Calculated properties

binary-encounter-Bethe (BEB) theory on Hartree-Fock orbitals with an ωB97M-V threshold gives gaseous Si(OEt) (name: ethoxosilicon) (remark: this method missed its lab check) a peak electron-impact TICS of 10.4 Å².
binary-encounter-Bethe (BEB) theory on Hartree-Fock orbitals with an ωB97M-V threshold predicts that gaseous AlCl(AsH3) (name: (arsine)chloroaluminium) (remark: this method missed its lab check) has a peak electron-impact TICS of 12.1 Å².
binary-encounter-Bethe (BEB) theory on Hartree-Fock orbitals with an ωB97M-V threshold gives gaseous NHCl2 (name: dichloroamine) (remark: this method missed its lab check) a peak electron-impact TICS of 8.26 Å².
binary-encounter-Bethe (BEB) theory on G0W0 levels//ωB97X-D3(BJ) predicts that gaseous PCl2(NEtMe) (name: dichloro(ethylmethylamino)phosphine) (remark: this method missed its lab check) has a peak electron-impact TICS of 21.4 Å².
binary-encounter-Bethe (BEB) theory on G0W0 levels//ωB97X-D3(BJ) gives gaseous RhCl2(OH) (name: dichloro(hydroxo)rhodium) (remark: not checked against measurements; a ground state's spin is unsure) a peak electron-impact TICS of 14.5 Å² and an electron energy at the ionization cross section maximum of 77 eV.
binary-encounter-Bethe (BEB) theory on Hartree-Fock orbitals with an ωB97M-V threshold predicts that gaseous InMe(hfac) (name: (hexafluoroacetylacetonato)(methyl)indium) (remark: this method missed its lab check) has a peak electron-impact TICS of 21.3 Å².
binary-encounter-Bethe (BEB) theory on Hartree-Fock orbitals with an ωB97M-V threshold predicts that gaseous GaH(OEt) (name: ethoxohydridogallium) (remark: this method missed its lab check) has a peak electron-impact TICS of 10.2 Å².
binary-encounter-Bethe (BEB) theory on G0W0 levels//ωB97X-D3(BJ) gives gaseous MoCl4(NMe2) (name: tetrachloro(dimethylamido)molybdenum) (remark: not checked against measurements) a peak electron-impact TICS of 27.5 Å² and an electron energy at the ionization cross section maximum of 70 eV.
binary-encounter-Bethe (BEB) theory on Hartree-Fock orbitals with an ωB97M-V threshold predicts that gaseous Sc(allyl)3 (name: tris(allyl)scandium) (remark: not checked against measurements) has a peak electron-impact TICS of 26.0 Å² and an electron energy at the ionization cross section maximum of 72 eV.
binary-encounter-Bethe (BEB) theory on G0W0 levels//ωB97X-D3(BJ) gives gaseous As(NH2)2 (name: diamidoarsenic) (remark: this method missed its lab check) a peak electron-impact TICS of 10.0 Å².
binary-encounter-Bethe (BEB) theory on G0W0 levels//ωB97X-D3(BJ) gives gaseous Fe(acac)3 (name: tris(acetylacetonato)iron) (remark: not checked against measurements) a peak electron-impact TICS of 52.1 Å² and an electron energy at the ionization cross section maximum of 81 eV.
binary-encounter-Bethe (BEB) theory on G0W0 levels//ωB97X-D3(BJ) predicts that gaseous TaFCl (name: chlorofluorotantalum) (remark: not checked against measurements; a ground state's spin is unsure) has a peak electron-impact TICS of 9.98 Å² and an electron energy at the ionization cross section maximum of 72 eV.
binary-encounter-Bethe (BEB) theory on G0W0 levels//ωB97X-D3(BJ) predicts that gaseous Zr(MeCp)Me(OMe) (name: methoxo(methyl)(methylcyclopentadienyl)zirconium) (remark: not checked against measurements) has a peak electron-impact TICS of 29.3 Å² and an electron energy at the ionization cross section maximum of 70 eV.
binary-encounter-Bethe (BEB) theory on G0W0 levels//ωB97X-D3(BJ) gives gaseous WCl5(OMe2) (name: pentachloro(dimethyl ether)tungsten) (remark: not checked against measurements) a peak electron-impact TICS of 30.6 Å² and an electron energy at the ionization cross section maximum of 70 eV.
binary-encounter-Bethe (BEB) theory on G0W0 levels//ωB97X-D3(BJ) predicts that gaseous GeI4 (name: germanium tetraiodide) (remark: this method missed its lab check) has a peak electron-impact TICS of 25.5 Å².
binary-encounter-Bethe (BEB) theory on Hartree-Fock orbitals with an ωB97M-V threshold gives gaseous SbF5 (name: antimony pentafluoride) (remark: this method missed its lab check; its ionization threshold is unsure) a peak electron-impact TICS of 7.42 Å².
binary-encounter-Bethe (BEB) theory on Hartree-Fock orbitals with an ωB97M-V threshold gives gaseous B2H6 (name: diborane) (remark: this method missed its lab check) a peak electron-impact TICS of 5.91 Å².
binary-encounter-Bethe (BEB) theory on G0W0 levels//ωB97X-D3(BJ) gives gaseous InF3 (name: indium trifluoride) (remark: this method missed its lab check) a peak electron-impact TICS of 7.51 Å².
binary-encounter-Bethe (BEB) theory on G0W0 levels//ωB97X-D3(BJ) gives gaseous InMe2(OH2) (name: aquadimethylindium) (remark: this method missed its lab check) a peak electron-impact TICS of 14.3 Å².
binary-encounter-Bethe (BEB) theory on Hartree-Fock orbitals with an ωB97M-V threshold gives gaseous GeBr2 (name: dibromogermylene) (remark: this method missed its lab check) a peak electron-impact TICS of 11.5 Å².
binary-encounter-Bethe (BEB) theory on Hartree-Fock orbitals with an ωB97M-V threshold predicts that gaseous CFClBr (name: bromochlorofluoromethyl radical) (remark: this method missed its lab check) has a peak electron-impact TICS of 9.04 Å².
binary-encounter-Bethe (BEB) theory on G0W0 levels//ωB97X-D3(BJ) gives gaseous Ti(NMe2)3 (name: tris(dimethylamido)titanium) (remark: not checked against measurements) a peak electron-impact TICS of 31.2 Å² and an electron energy at the ionization cross section maximum of 73 eV.
binary-encounter-Bethe (BEB) theory on Hartree-Fock orbitals with an ωB97M-V threshold gives gaseous LaH(OiPr)2 (name: hydridodiisopropoxolanthanum) (remark: not checked against measurements) a peak electron-impact TICS of 24.8 Å² and an electron energy at the ionization cross section maximum of 76 eV.
binary-encounter-Bethe (BEB) theory on G0W0 levels//ωB97X-D3(BJ) gives gaseous SiMeI2 (name: diiodo(methyl)silicon) (remark: this method missed its lab check) a peak electron-impact TICS of 18.0 Å².